First-principles data

When Ta6CN5 (P-6m2) is calculated with DFT-PBEsol, the enthalpy of formation is -1.17 eV/atom.

When ordered Zn2Sn0.75Ge0.25O4 (No. 8) is calculated with MACE-MPA-0 (machine-learned potential), the enthalpy of formation is -1.56 eV/atom.